When an O atom (bonded to 1 H at 0.97 Å and 2 Al at 1.79 to 1.85 Å; bonded to the added H; 3.8 Å into the amorphous Al2O3 from the interface) at an O vacancy with added H (charge +3; 4.7 Å into the amorphous Al2O3 from the interface) in a stack of amorphous In3GaZn2O8 with an amorphous Al2O3 overlayer is calculated with HSE06 (remark: one small model of the interface; includes a wider rearrangement of the stack; atoms move off their sites; the passivant doesn't stay bonded at the defect), the IAO atomic charge of oxygen in the electronic ground state is -0.77 e.
When an added O atom (bonded to 1 O at 1.22 Å and 1 Al at 2.24 Å with an angle of 116°; 0.6 Å into the amorphous Al2O3 from the interface) at interstitial O (charge +2; spin moment 2 μB; 0.6 Å into the amorphous Al2O3 from the interface) in a stack of o-phase Hf0.5Zr0.5O2(100) on an amorphous Al2O3 layer is calculated with HSE06 (remark: one small model of the interface; the alloy is an ordered stand-in; a lower structure may be missing), the IAO atomic charge of oxygen in the electronic ground state is 0.14 e.
We ran HSE06 on an O atom (bonded to 2 Si at 1.59 to 1.72 Å with an angle of 133°; 2.3 Å from the defect's centre; 1.2 Å into the amorphous SiO2 from the interface) at interstitial H (charge -1; 0.1 Å into the Si0.75Ge0.25 from the interface) in a stack of SiO2 on Si0.75Ge0.25(110) strained to Si (remark: one small model of the interface) and found that its IAO atomic charge of oxygen in the electronic ground state is -0.95 e.
When an O atom (bonded to 2 Si at 1.66 to 1.85 Å and 1 Ga at 1.93 Å; 4.0 Å from the defect's centre; 0.5 Å into the amorphous SiO2 from the interface) at an O vacancy (charge +2; 1.4 Å into the amorphous SiO2 from the interface) in a stack of SiO2 layer on the (1-100) surface of GaN is calculated with HSE06 (remark: one small model of the interface), the IAO atomic charge of oxygen in the electronic ground state is -0.82 e.
When an O atom (bonded to 1 C at 1.13 Å; bonded to the added C; 2.2 Å into the amorphous SiO2 from the interface) at interstitial C (charge +1; spin moment 1 μB; 1.1 Å into the amorphous SiO2 from the interface) in a stack of SiO2 layer on the 4H-SiC(1-100) surface is calculated with HSE06 (remark: one small model of the interface; includes a wider rearrangement of the stack; atoms move off their sites), the IAO atomic charge of oxygen in the electronic ground state is -0.18 e.
We ran HSE06 on an O atom (bonded to 2 Ge at 1.75 to 1.76 Å with an angle of 121°; 2.1 Å from the defect's centre; 0.7 Å into the amorphous GeO2 from the interface) at a Ge dangling bond (backed by two O and one Ge) with added F (charge 0; 1.7 Å into the amorphous GeO2 from the interface) in a stack of GeO2 on (001) germanium (model 2) (remark: one small model of the interface) and found that its IAO atomic charge of oxygen in the electronic ground state is -0.81 e.
When an O atom (bonded to 4 In at 2.16 to 2.27 Å; 2.8 Å from the defect's centre; 4.8 Å into the amorphous In2O3 from the interface) at an O vacancy with added 2 F (charge 0; 5.5 Å into the amorphous In2O3 from the interface) in a stack of amorphous In2O3 with an amorphous HfO2 overlayer is calculated with HSE06 (remark: one small model of the interface; includes a wider rearrangement of the stack), the IAO atomic charge of oxygen in the electronic ground state is -0.79 e.
When an O atom (bonded to 2 Hf at 1.92 to 2.00 Å with an angle of 102°; 3.3 Å from the defect's centre; 1.4 Å into the amorphous HfO2 from the interface) at an O vacancy with added H (charge +1; 1.9 Å into the amorphous HfO2 from the interface) in a stack of non-crystalline HfO2 on top of a single WSe2 monolayer is calculated with HSE06 on HSE06+D3(BJ) geometries (remark: one small model of the interface), the IAO atomic charge of oxygen in the electronic ground state is -0.74 e.
When an O atom (bonded to 1 N at 1.50 Å and 2 Si at 1.71 to 1.77 Å; bonded to the added N; 1.4 Å into the amorphous SiO2 from the interface) at an O vacancy with added N (charge +1; 1.6 Å into the amorphous SiO2 from the interface) in a stack of a-SiO2/a-InGaZnO4 stack (model 2) is calculated with HSE06 (remark: one small model of the interface), the IAO atomic charge of oxygen in the electronic ground state is -0.54 e.
We ran HSE06 on an O atom (bonded to 1 H at 0.96 Å, 1 Zn at 2.00 Å and 1 In at 2.29 Å; bonded to the added H; 6.0 Å into the amorphous InGaZn4O7 from the interface) at Sn on Zn's site with added H (charge +3; 6.2 Å into the amorphous InGaZn4O7 from the interface) in a stack of amorphous InGaZn4O7 with an amorphous Al2O3 overlayer (remark: one small model of the interface; includes a wider rearrangement of the stack) and found that its IAO atomic charge of oxygen in the electronic ground state is -0.94 e.
When an added O atom (bonded to 1 O at 1.45 Å, 1 Ga at 1.87 Å and 1 In at 2.29 Å; 5.3 Å into the amorphous InGaZnO4 from the interface) at interstitial O (charge 0; 5.3 Å into the amorphous InGaZnO4 from the interface) in a stack of amorphous InGaZnO4 with an amorphous Al2O3 overlayer is calculated with HSE06 (remark: one small model of the interface; includes a wider rearrangement of the stack), the IAO atomic charge of oxygen in the electronic ground state is -0.45 e.
We ran HSE06 on an O atom (bonded to 2 Si at 1.63 to 1.65 Å with an angle of 168°; 2.9 Å from the defect's centre; 1.3 Å into the amorphous SiO2 from the interface) at a regular Si-Si bond with added N (charge 0; spin moment 1 μB; 1.2 Å into the Si from the interface) in a stack of nitrided Si(001)/SiO2 stack (remark: one small model of the interface) and found that its IAO atomic charge of oxygen in the electronic ground state is -0.89 e.
When an O atom (bonded to 2 Si at 1.62 Å with an angle of 147°; 3.4 Å from the defect's centre; 2.5 Å into the amorphous SiO2 from the Si0.75Ge0.25/SiO2 interface at the channel's upper face) at a Si dangling bond (backed by one Ge, one O and one Si) with added CH3 (charge 0; 0.2 Å into the amorphous SiO2 from the Si0.75Ge0.25/SiO2 interface at the channel's upper face) in a stack of Si0.75Ge0.25(001) channel strained to Si with HfO2/SiO2 as gate dielectric is calculated with HSE06 (remark: one small model of the interface; the alloy is an ordered stand-in), the IAO atomic charge of oxygen in the electronic ground state is -0.92 e.
We ran HSE06 on an O atom (bonded to 3 Si at 1.79 to 1.84 Å; 3.9 Å from the defect's centre; 4.8 Å into the amorphous SiO2 from the other interface) at an O vacancy (charge +2; 6.2 Å into the amorphous SiO2 from the interface) in a stack of monoclinic HfO2(001) slab supported on non-crystalline SiO2 (remark: one small model of the interface; includes a wider rearrangement of the stack; not converged with the cell's size) and found that its IAO atomic charge of oxygen in the electronic ground state is -0.84 e.
When an O atom (bonded to 2 Hf at 1.96 Å with an angle of 138°; 3.0 Å from the defect's centre; 1.7 Å into the amorphous HfO2 from the interface) at an O dangling bond (backed by one Hf) with F in place of the O (charge 0; 1.5 Å into the amorphous HfO2 from the interface) in a stack of non-crystalline HfO2 on top of a single WS2 monolayer is calculated with HSE06 on HSE06+D3(BJ) geometries (remark: one small model of the interface), the IAO atomic charge of oxygen in the electronic ground state is -0.74 e.
We ran HSE06 on an O atom (bonded to 1 Si at 1.66 Å, 1 Hf at 2.16 Å and 1 Zr at 2.20 Å; 2.8 Å from the defect's centre; 0.8 Å into the amorphous SiO2 from the SiO2/Hf0.5Zr0.5O2 interface nearest the channel's lower face) at an O vacancy (charge +1; spin moment 1 μB; 0.1 Å into the amorphous SiO2 from the SiO2/Hf0.5Zr0.5O2 interface nearest the channel's lower face) in a stack of Hf0.5Zr0.5O2/SiO2 on a (001)-oriented silicon substrate (remark: one small model of the interface) and found that its IAO atomic charge of oxygen in the electronic ground state is -0.85 e.